Computed values

W on Ga's site with added H near the interface of amorphous SiO2 on amorphous InGaZnO4 (model 2) (at a depth of 2.5 Å in amorphous InGaZnO4 from interface 1) was studied in DFT-HSE06 (remark: one site in one model; the passivant doesn't stay bonded at the defect; its depth differs with its charge; this method missed its lab check), where its isotropic In-115 hyperfine coupling of the atom with the most spin (charge state +3) equals 7386.9 MHz. Within ωB97M-V//ωB97X-D3(BJ), ion-pair dissociation of gaseous RuH into Ru⁺ and H⁻ by electron impact (remark: not checked against measurements; includes a large, rough spin-orbit shift; an atom's spin-orbit lowering may be too small) is found to have a thermochemical threshold energy at 0 K of 8.86 eV. Within a collision-limit estimate on PBE0-D3(BJ), the gas-phase reaction HfCl3(NiPr2) → HfCl3 + NiPr2 (remark: not checked against measurements) is found to have a log10 of an upper bound on the high-pressure rate constant in s⁻¹ (200 °C) of -23.6, a log10 of an upper bound on the high-pressure rate constant in s⁻¹ (300 °C) of -16.0 and a log10 of an upper bound on the high-pressure rate constant in s⁻¹ (400 °C) of -10.7. Within scalar-relativistic LDA, a pair of neutral Sn and I atoms in vacuum (lowest electronic state obtained, classical binary collision, repulsive part of the potential only, energy in the centre-of-mass frame) (remark: not checked against measurements) is found to have a momentum-transfer cross section (at 100 eV) of 5.74 Å², a momentum-transfer cross section (at 300 eV) of 3.70 Å², a momentum-transfer cross section (at 1000 eV) of 2.10 Å² and a momentum-transfer cross section (at 3000 eV) of 1.13 Å². Within DFT-r2SCAN, a carbon monovacancy neighboring an arsenic substitutional on silicon (V_C–As_Si) in 4H-SiC (lowest-energy configuration for each charge state) (remark: not checked against measurements) is found to have a relaxation volume (charge -1, Fermi level at the valence band top) of 1.4 Å³, a relaxation volume (charge -1, Fermi level at the conduction band bottom) of 1.1 Å³, a slope of the formation energy with tensile biaxial strain in the (001) plane (charge -1, Fermi level at the valence band top) of 52 meV/%, a slope of the formation energy with tensile strain under uniaxial stress along [100] (charge -1, Fermi level at the valence band top, minimum over orientations) of -92 meV/% and a slope of the formation energy with tensile strain under uniaxial stress along [100] (charge -1, Fermi level at the valence band top, maximum over orientations) of 134 meV/%. the gas-phase ligand exchange Ru(MeCp)2 + AlH3 → RuH(MeCp) + AlH2(MeCp) was studied in ωB97X-D3(BJ), where its Ru-H distance (new bond in the first product) equals 1.66 Å, its Ru-H Mayer bond order (new bond in the first product) equals 0.91, its Hirshfeld charge on the Ru in the first product equals 0.28 e, its Al-C distance (new bond in the second product) equals 2.22 Å, its Al-C Mayer bond order (new bond in the second product) equals 1.86 and its Hirshfeld charge on the Al in the second product equals 0.39 e. Ru(EtCp)2 adsorbed on Al-terminated RuAl(100) precovered with 4.3 C2H5 per nm² (supercell area of 1.61 nm²) was studied in r²SCAN+rVV10//rev-vdW-DF2 (remark: the same calculation in rev-vdW-DF2 missed its lab check on clean surfaces), where its adsorption energy (negative if bound) equals -0.73 eV and its change in adsorption energy from the clean surface (positive if weaker) equals 0.06 eV. A metal with a share of the trapped electrons at an O vacancy holding one H (charge -1; with two electrons trapped on metals) in reduced-density amorphous InGaZnO4 (ρ = 5.53 g cm⁻³) was studied in HSE06 on r²SCAN geometries (remark: such values missed their lab check; a learned potential made the glass; some sites may ionize in a larger cell; some sites aren't minima in HSE06; some sites include a lasting rearrangement of the glass; most sites are probably less stable than at charge +1), where its size of the quadrupole coupling C_Q of ⁶⁷Zn (mean over 10 sites where that is Zn) equals 34.2 MHz, its size of the quadrupole coupling C_Q of ⁶⁷Zn (lowest of 10 sites where that is Zn) equals 18.3 MHz, its size of the quadrupole coupling C_Q of ⁶⁷Zn (highest of 10 sites where that is Zn) equals 51.2 MHz and its scatter (1σ) of the size of the quadrupole coupling C_Q of ⁶⁷Zn (over 10 sites where that is Zn) equals 10.2 MHz. an MFM capacitor at V = 0 (film: Pca21 Hf0.5Zr0.5O2 (001), both electrodes: W (110)) (8 cation planes thick, ordered alloy, bcc W strained to fit the film, abrupt single-domain model, polarization counted from cubic fluorite, with Y in place of all the outermost cations and 1/2 O removed for each outermost cation at its top interface, polarized away from the top interface, planes counted from the interface that the polarization points away from) was studied in r²SCAN+rVV10 (remark: not checked against measurements), where its mean cation Bader charge in cation plane 7 equals 2.67 e and its mean cation Bader charge in cation plane 8 equals 2.31 e. Within PBE0-D3(BJ), the gas-phase reaction SnHMe3 → SnHMe2 + Me is found to have a Sn-C distance to the leaving ligand in the reactant of 2.146 Å, a total Wiberg-Mayer bond order to the leaving ligand of 0.89, a relaxed force constant of the bond that breaks of 214 N/m, a Bader charge on the leaving ligand in the reactant of -0.39 e and an electronic dissociation energy to unrelaxed fragments of 331 kJ/mol. Within RPBE, a single bismuth atom on the (0001) face of cobalt (remark: the same calculation in r2SCAN+rVV10 missed its lab check on metal adatoms) is found to have an adsorption energy from the free atom (negative if bound) of -2.969 eV. Within ωB97M-V//ωB97X-D3(BJ), gaseous PtO(OH) (name: hydroxooxoplatinum) (remark: not checked against measurements; spin-contaminated) is found to have a vertical ionization energy of 10.32 eV and an anion vertical detachment energy of 3.09 eV. The reaction Si-CH3 + H2O → Si-OH + CH4 of one molecule with one Si-CH3 bond in OSG network (SiCOH) of composition Si22C22O33H66 with as many CH3 groups as silicon atoms (for one representative 1.84 Å Si–C bond, attacked Si coordinated by 3 O and 1 C, leaving C by 3 H and 1 Si, at 111°, 111° and 111° to the breaking bond) was studied in rev-vdW-DF2 on r²SCAN+rVV10 geometries (remark: not checked against measurements; the glass is a bond-switching model), where its energy of the molecule beside the bond before it reacts (relative to the free gas and the empty glass) equals -0.52 eV. Within harmonic transition-state theory on RPBE//rev-vdW-DF2, W(C6H6)2* → W(C6H6)* + C6H6* on Si-terminated tetragonal WSi2(112) (remark: the path may rise further; the barrier may be far too high, as the path may not begin at the reactant's lowest pose; only an estimate, as no saddle converged) is found to have a log10 of the forward rate constant in s⁻¹ (200 °C) of -4.3, a log10 of the forward rate constant in s⁻¹ (300 °C) of -1.1, a log10 of the forward rate constant in s⁻¹ (400 °C) of 1.1, a log10 of the backward rate constant in s⁻¹ (300 °C, per site at unit coverages) of -28.3 and a log10 of the reaction probability per collision from the gas (300 °C) of -19.9. Within harmonic transition-state theory on rev-vdW-DF2, the reaction TaH* + H* → Ta* + H2* on Si-terminated TaSi2(10-12) (remark: this method missed its lab check on barriers) is found to have a log10 of the backward rate constant in s⁻¹ (300 °C, per site at unit coverages) of 7.2. Within DFT-r2SCAN, an H atom (neighbours In at 1.84 Å (which has 5 O), In at 2.12 Å (5 O); nearest O at 2.61 and 2.63 Å) at interstitial H (charge -1; as H on metal; nearest metals In at 1.8 Å, In at 2.1 Å, In at 2.8 Å, In at 2.8 Å and In at 2.8 Å) in amorphous indium gallium zinc oxide with an atomic ratio of In:Ga:Zn = 10:1:1 (remark: such values missed their lab check, which had only other elements; a learned potential made the glass; usually not the lowest form at this charge) is found to have a quadrupole coupling C_Q of ²H of 0.039 MHz and a field-gradient asymmetry η of 0.57.